First-principles data

| crystal | symmetry | method | magnetic moment per atom [Bohr magnetons per atom] |
|---|---|---|---|
| TaBaNF4 | P4 | r2SCAN | 0.00 |